DFT results

At the TASK on r²SCAN geometries level, InGaZnO4 (R3m) with W on 25% of the Zn sites (3.1×10²¹ cm⁻³) (crystal with Ga and Zn in separate layers, periodic array of neutral dopants, at the undoped r2SCAN lattice, site symmetry m, no spin-orbit coupling) (remark: not checked against measurements; another form is close in energy, and other methods may prefer it; its carriers are neither clearly free nor bound; the valence band edge is ill-defined) shows a mean energy of the minority-spin W d level in the conduction band (above the valence band edge) of 6.15 eV, a bottom of the minority-spin W d level in the conduction band (above the valence band edge) of 5.47 eV, a top of the minority-spin W d level in the conduction band (above the valence band edge) of 6.87 eV, an occupancy f of the W-d level in the CB (minority spin) of 0.0 % and a share on W of the minority-spin W d level in the conduction band of 54 %.